Calculated properties

## Lu-doped monoclinic Hf0.5Zr0.5O2 (P21/c) with Lu on 6.25% of cation sites and charge-compensating vacancies on 1.56% of O sites, clamped to the polar phase's (111) plane at 0% biaxial strain, in its own lowest orientation, one quasi-random Hf15Zr15Lu2O63 cell
r2SCAN+rVV10 results
remark: not checked against measurements; the monoclinic phase is strongly distorted
orientationally averaged static dielectric constant, clamped cell: 25.8
static permittivity normal to the film at fixed strain, with its long axis at about 55° to the film's normal, its twofold axis at about 55° to the film's normal and the normal within its acute angle: 23.1
average high-frequency dielectric constant ε∞: 4.66
minimum principal static dielectric constant (clamped, constant strain): 16.6
ε2^S (static, ε1^S ≤ ε2^S ≤ ε3^S, principal values): 24.0
maximum principal value of the clamped static dielectric tensor (constant strain): 36.8

## monoclinic (P21/c) HfO2 with B on 12.5% of the cation sites and compensating vacancies on 3.12% of the O sites, stress-free, one quasi-random Hf28B4O62 cell
r²SCAN results
orientationally averaged static dielectric constant, clamped cell: 15.7
minimum principal static dielectric constant (clamped, constant strain): 13.7
ε2^S (static, ε1^S ≤ ε2^S ≤ ε3^S, principal values): 16.0
maximum principal value of the clamped static dielectric tensor (constant strain): 17.3

## m-ZrO2 (P21/c), clamped to the polar phase's (001) plane at -1% biaxial strain, in its own lowest orientation
r2SCAN+rVV10 results
remark: not checked against measurements
orientationally averaged static dielectric constant, clamped cell: 19.3
ε⊥ at constant strain (long axis ∥ film normal, twofold axis in the film plane): 16.1
average high-frequency dielectric constant ε∞: 4.92
minimum principal static dielectric constant (clamped, constant strain): 15.9
ε2^S (static, ε1^S ≤ ε2^S ≤ ε3^S, principal values): 20.4
maximum principal value of the clamped static dielectric tensor (constant strain): 21.5

## anatase TiO2 supercell of 8 formula units containing 1 substitutional Zn (Ti site) and 1 interstitial Zn, lowest arrangement found, stress-free, space group P1, the ideal anatase cell's axes a ≤ b, single domain at 0 K and fixed strain
r2SCAN+rVV10 with PBEsol's Born charges and ε∞ results
remark: this method missed its lab check; the cell is polar, so this may be a frozen ferroelectric's response
avg. static dielectric constant κ: 42.3
total (electronic + ionic) dielectric constant along a: 45.9
b-axis static dielectric constant: 48.1
static relative permittivity along the c axis: 32.9

## polar orthorhombic (Pca21) HfO2 with Tb on 12.5% of the cation sites and compensating vacancies on 3.12% of the O sites, stress-free, one quasi-random Hf28Tb4O62 cell
r²SCAN results
orientationally averaged static dielectric constant, clamped cell: 22.4
clamped static relative permittivity along a (long axis): 19.6
b-axis static k value at fixed strain: 23.0
clamped static relative permittivity along the polar axis c: 24.6

## tetragonal ZrO2 (P42/nmc) whose cation sites are 6.25% Y and 6.25% Gd and whose O sites are 3.12% vacant for charge compensation, stress-free, one quasi-random Zr28Y2Gd2O62 cell
r²SCAN results
remark: the same calculation in r2SCAN+rVV10 missed its lab check; the tetragonal cell is distorted, and is tetragonal only on average
orientationally averaged static dielectric constant, clamped cell: 35.2
minimum principal static dielectric constant (clamped, constant strain): 29.3
ε2^S (static, ε1^S ≤ ε2^S ≤ ε3^S, principal values): 35.1
maximum principal value of the clamped static dielectric tensor (constant strain): 41.3

## polar orthorhombic Hf0.5Zr0.5O2 whose cation sites are 6.25% Al and 3.12% Ce, with 1.56% of the O sites vacant to compensate, stress-free, one quasi-random Zr15Hf14Al2CeO63 cell
GGA-PBEsol results
orientationally averaged static dielectric constant, clamped cell: 26.0
clamped static relative permittivity along a (long axis): 21.7
b-axis static k value at fixed strain: 27.9
clamped static relative permittivity along the polar axis c: 28.5

## polar orthorhombic (Pca21) HfO2 with Ga on 12.5% of the cation sites and Nb on 12.5% of the cation sites, stress-free, one quasi-random Hf24Ga4Nb4O64 cell
DFT-LDA results
orientationally averaged static dielectric constant, clamped cell: 24.1
clamped static relative permittivity along a (long axis): 20.2
b-axis static k value at fixed strain: 26.8
clamped static relative permittivity along the polar axis c: 25.2

## rutile cell of 8 TiO2 formula units with substitution of 2 Sc for Ti and 2 Cl for O, lowest arrangement found, stress-free, space group Imma, the ideal rutile cell's axes a ≤ b, single domain at 0 K and fixed strain
r2SCAN+rVV10 with PBEsol's Born charges and ε∞ results
remark: this method missed its lab check; functionals disagree over twofold along one direction; undoped rutile TiO2 comes out much too soft
avg. static dielectric constant κ: 111
total (electronic + ionic) dielectric constant along a: 143
b-axis static dielectric constant: 143
static relative permittivity along the c axis: 47.4

## polar Pca2₁ Hf0.5Zr0.5O2 containing Zn on 9.38% of cation sites together with compensating O-site vacancies on 4.69% of O sites, stress-free, one quasi-random Zr15Hf14Zn3O61 cell
HSE results
remark: linear only in small fields
orientationally averaged static dielectric constant, clamped cell: 24.5
clamped static relative permittivity along a (long axis): 20.6
b-axis static k value at fixed strain: 24.9
clamped static relative permittivity along the polar axis c: 28.0

## layered Y-doped Pca2₁ ZrO2, Y on 12.5% of cation sites filling adjacent cation planes ⊥ b in turn, with compensating vacancies on 3.12% of O sites, stress-free, Zr28Y4O62 cell
r²SCAN results
remark: the polar phase is strongly distorted
orientationally averaged static dielectric constant, clamped cell: 28.1
average high-frequency dielectric constant ε∞: 4.85
clamped static relative permittivity along a (long axis): 22.6
b-axis static k value at fixed strain: 28.2
clamped static relative permittivity along the polar axis c: 33.4

## tetragonal (P42/nmc) HfO2 with Y on 6.25% of the cation sites and Nb on 6.25% of the cation sites, stress-free, one quasi-random Hf28Y2Nb2O64 cell
GGA-PBEsol results
remark: the same calculation in r2SCAN+rVV10 missed its lab check; the tetragonal cell is distorted, and is tetragonal only on average; the cell is held, and may deform if free
orientationally averaged static dielectric constant, clamped cell: 44.8
minimum principal static dielectric constant (clamped, constant strain): 22.1
ε2^S (static, ε1^S ≤ ε2^S ≤ ε3^S, principal values): 54.1
maximum principal value of the clamped static dielectric tensor (constant strain): 58.2

## In-doped monoclinic ZrO2 (P21/c) with In on 6.25% of cation sites and charge-compensating vacancies on 1.56% of O sites, clamped to the polar phase's (001) plane at 0% biaxial strain, in its own lowest orientation, one quasi-random Zr30In2O63 cell
GGA-PBEsol results
remark: not checked against measurements
orientationally averaged static dielectric constant, clamped cell: 20.3
ε⊥ at constant strain (long axis ∥ film normal, twofold axis in the film plane): 16.9
average high-frequency dielectric constant ε∞: 5.27
minimum principal static dielectric constant (clamped, constant strain): 16.7
ε2^S (static, ε1^S ≤ ε2^S ≤ ε3^S, principal values): 21.8
maximum principal value of the clamped static dielectric tensor (constant strain): 22.5

## polar orthorhombic (Pca21) ZrO2 with Ce on 18.8% of the cation sites, stress-free, one quasi-random Zr26Ce6O64 cell
GGA-PBEsol results
orientationally averaged static dielectric constant, clamped cell: 32.5
clamped static relative permittivity along a (long axis): 25.6
b-axis static k value at fixed strain: 32.3
clamped static relative permittivity along the polar axis c: 39.6

## rutile-based superlattice of TiO2 and GeO2 layered parallel to the (100) plane, 2 and 1 cation planes in turn, stress-free, space group Pnnm, the ideal rutile cell's axes, single domain at 0 K and fixed strain
r2SCAN+rVV10 with PBEsol's Born charges and ε∞ results
remark: this method missed its lab check; undoped rutile TiO2 comes out much too soft
avg. static dielectric constant κ: 68.0
cross-plane static dielectric constant κ: 36.5
total (electronic + ionic) dielectric constant along a: 36.5
b-axis static dielectric constant: 37.1
static relative permittivity along the c axis: 130

## polar Pca2₁ ZrO2 containing Sr on 3.12% of cation sites together with compensating O-site vacancies on 1.56% of O sites, (001) film at 0% biaxial strain, one quasi-random Zr31SrO63 cell
r2SCAN+rVV10 results
remark: not checked against measurements
orientationally averaged static dielectric constant, clamped cell: 25.2
static relative permittivity εr along the film normal at constant strain: 27.6
average high-frequency dielectric constant ε∞: 4.99
clamped static relative permittivity along a (long axis): 21.6
b-axis static k value at fixed strain: 26.3
clamped static relative permittivity along the polar axis c: 27.6

## polar orthorhombic (Pca21) HfO2 with In on 12.5% of the cation sites and Nb on 12.5% of the cation sites, stress-free, one quasi-random Hf24In4Nb4O64 cell
HSE results
orientationally averaged static dielectric constant, clamped cell: 23.5
clamped static relative permittivity along a (long axis): 19.9
b-axis static k value at fixed strain: 25.6
clamped static relative permittivity along the polar axis c: 24.9

## polar orthorhombic (Pca21) HfO2 with Cd on 3.12% of the cation sites and compensating vacancies on 1.56% of the O sites, stress-free, one quasi-random Hf31CdO63 cell
DFT-LDA results
orientationally averaged static dielectric constant, clamped cell: 21.0
clamped static relative permittivity along a (long axis): 19.0
b-axis static k value at fixed strain: 22.7
clamped static relative permittivity along the polar axis c: 21.2

## monoclinic (P21/c) ZrO2 with Be on 3.12% of the cation sites and compensating vacancies on 1.56% of the O sites, clamped to the polar phase's (001) plane at -2% biaxial strain, in its own lowest orientation, one quasi-random Zr31BeO63 cell
DFT-LDA results
remark: not checked against measurements
orientationally averaged static dielectric constant, clamped cell: 18.6
ε⊥ at constant strain (long axis ∥ film normal, twofold axis in the film plane): 16.0
average high-frequency dielectric constant ε∞: 5.24
minimum principal static dielectric constant (clamped, constant strain): 15.9
ε2^S (static, ε1^S ≤ ε2^S ≤ ε3^S, principal values): 19.7
maximum principal value of the clamped static dielectric tensor (constant strain): 20.2

## t-ZrO2:Sm (P42/nmc) with 18.8% Sm on the cation sublattice and 4.69% charge-compensating V_O on the O sublattice, stress-free, one quasi-random Zr26Sm6O61 cell
GGA-PBEsol results
remark: the same calculation in r2SCAN+rVV10 missed its lab check; the tetragonal cell is distorted, and is tetragonal only on average; the cell is held, and may deform if free; nearer to cubic than to tetragonal
orientationally averaged static dielectric constant, clamped cell: 40.1
minimum principal static dielectric constant (clamped, constant strain): 35.0
ε2^S (static, ε1^S ≤ ε2^S ≤ ε3^S, principal values): 40.3
maximum principal value of the clamped static dielectric tensor (constant strain): 44.9

## monoclinic (P21/c) HfO2 with Te on 12.5% of the cation sites, stress-free, one quasi-random Hf28Te4O64 cell
GGA-PBEsol results
orientationally averaged static dielectric constant, clamped cell: 22.0
minimum principal static dielectric constant (clamped, constant strain): 19.0
ε2^S (static, ε1^S ≤ ε2^S ≤ ε3^S, principal values): 22.6
maximum principal value of the clamped static dielectric tensor (constant strain): 24.5

## tetragonal (P42/nmc) ZrO2 with Li on 6.25% of the cation sites and compensating vacancies on 4.69% of the O sites, stress-free, one quasi-random Zr30Li2O61 cell
GGA-PBEsol results
remark: the same calculation in r2SCAN+rVV10 missed its lab check; the tetragonal cell is distorted, and is tetragonal only on average; linear only in small fields
orientationally averaged static dielectric constant, clamped cell: 32.0
minimum principal static dielectric constant (clamped, constant strain): 26.5
ε2^S (static, ε1^S ≤ ε2^S ≤ ε3^S, principal values): 28.9
maximum principal value of the clamped static dielectric tensor (constant strain): 40.6

## polar Pca2₁ Hf0.5Zr0.5O2 containing Mn on 3.12% of cation sites together with compensating O-site vacancies on 1.56% of O sites, stress-free, one quasi-random Zr16Hf15MnO63 cell
r2SCAN+rVV10 results
orientationally averaged static dielectric constant, clamped cell: 22.9
clamped static relative permittivity along a (long axis): 20.0
b-axis static k value at fixed strain: 24.2
clamped static relative permittivity along the polar axis c: 24.5

## perovskite SrTiO3 with 1 Mg_Ti and 2 Nb_Ti substitutions in 8 formula units, lowest arrangement found, stress-free, space group P1, pseudocubic axes a ≤ b ≤ c, single domain at 0 K and fixed strain
r2SCAN+rVV10 with PBEsol's Born charges and ε∞ results
remark: this method missed its lab check; a very soft mode makes the permittivity uncertain along one axis; functionals disagree over twofold along one direction; the cell is polar, so this may be a frozen ferroelectric's response; its symmetry isn't settled; omits the quantum motion that keeps real SrTiO3 non-polar
avg. static dielectric constant κ: 800
total (electronic + ionic) dielectric constant along a: 1820
b-axis static dielectric constant: 493
static relative permittivity along the c axis: 84.1